First-principles data

Q: What does PET-OMAD-S (machine-learned potential) give for ordered Ta0.5Nb0.5Au4 (Cmmm)?
A: The ΔHf is -0.10 eV atom⁻¹.

Task: estimate the MS2 result for IrBiP (P2_1/c) (remark: doubtful: it includes the strain energy of another functional's geometry).
Answer: ΔHf -0.33 eV atom⁻¹